Computed values

Task: estimate the SOGGA result for K2RbPS4 (I-42m) (remark: doubtful: the cell is unstable against strain in DFT).
Answer: elastic modulus C11 42.06 GPa, elastic modulus C12 9.54 GPa, elastic modulus C13 10.61 GPa, elastic modulus C33 26.21 GPa and elastic modulus C44 2.61 GPa

Task: estimate the MACE-MPA-0 (machine-learned potential) result for NaK4NBr2 (R-3m) (remark: doubtful: it relaxed to a cell whose proportions differ from the given one's by over 8%).
Answer: elastic modulus C11 7.18 GPa, elastic modulus C12 10.48 GPa, elastic modulus C13 9.32 GPa, elastic modulus C33 15.08 GPa and elastic modulus C44 10.02 GPa

Q: What does DFT (PBEsol) give for rhombohedral magnesium germanium nitride (R-3m, #166) (remark: doubtful: the cell is unstable against strain in DFT)?
A: The elastic modulus C11 is 126.1 GPa, the elastic modulus C12 is 43.55 GPa, the elastic modulus C13 is 47.24 GPa, the elastic modulus C33 is 325.3 GPa and the elastic modulus C44 is -34.81 GPa.

Q: What does MACE-MPA-0 (machine-learned potential) give for LuTa2Ge2 (I4/mmm)?
A: The elastic modulus C11 is 152.5 GPa, the elastic modulus C12 is 173.9 GPa, the elastic modulus C13 is 101.8 GPa, the elastic modulus C33 is 239.5 GPa and the elastic modulus C44 is 62.74 GPa.

Task: estimate the PET-OMat-S (machine-learned potential) result for AuBiIn (F-43m).
Answer: elastic modulus C11 63.23 GPa, elastic modulus C12 61.73 GPa and elastic modulus C44 -4.57 GPa

Q: What does PET-OMAD-S (machine-learned potential) give for tetragonal Na2MgSiSe4 (I-42m, #121)?
A: The elastic modulus C11 is 39.82 GPa, the elastic modulus C12 is 32.26 GPa, the elastic modulus C13 is 24.16 GPa, the elastic modulus C33 is 56.40 GPa and the elastic modulus C44 is -1.21 GPa.

Q: What does PET-OMAD-S (machine-learned potential) give for cubic InV3 (Pm-3n, #223)?
A: The elastic modulus C11 is 163.2 GPa, the elastic modulus C12 is 150.4 GPa and the elastic modulus C44 is -2.84 GPa.

Q: What does rVV10 give for rhombohedral PtN2O2 (R-3m, #166) (remark: doubtful: it relaxed to a cell whose proportions differ from the given one's by over 8%)?
A: The elastic modulus C11 is 190.5 GPa, the elastic modulus C12 is 52.35 GPa, the elastic modulus C13 is 13.63 GPa, the elastic modulus C33 is 29.31 GPa and the elastic modulus C44 is -0.69 GPa.

Q: What does SevenNet-0 (machine-learned potential) give for tetragonal W2ZrB2 (I4/mmm, #139) (remark: doubtful: the cell is unstable against strain in DFT)?
A: The elastic modulus C11 is 262.2 GPa, the elastic modulus C12 is 301.6 GPa, the elastic modulus C13 is 213.3 GPa, the elastic modulus C33 is 353.1 GPa and the elastic modulus C44 is 47.99 GPa.

Q: What does SevenNet-l3i5 (machine-learned potential) give for tetragonal In4Ni2Y (I4/mmm, #139)?
A: The elastic modulus C11 is 73.97 GPa, the elastic modulus C12 is 97.11 GPa, the elastic modulus C13 is 57.04 GPa, the elastic modulus C33 is 159.1 GPa and the elastic modulus C44 is 14.75 GPa.

Task: estimate the r2SCAN meta-GGA result for tetragonal SnInMn (I4mm, #107) (remark: doubtful: the cell is unstable against strain in DFT).
Answer: elastic modulus C11 89.49 GPa, elastic modulus C12 35.59 GPa, elastic modulus C13 32.52 GPa, elastic modulus C33 66.23 GPa and elastic modulus C44 -123.2 GPa

Task: estimate the DFT (PBEsol) result for SrLa2O2F4 (I4/mmm) (remark: doubtful: the cell is unstable against strain in DFT).
Answer: elastic modulus C11 167.1 GPa, elastic modulus C12 37.26 GPa, elastic modulus C13 87.06 GPa, elastic modulus C33 218.1 GPa and elastic modulus C44 -89.70 GPa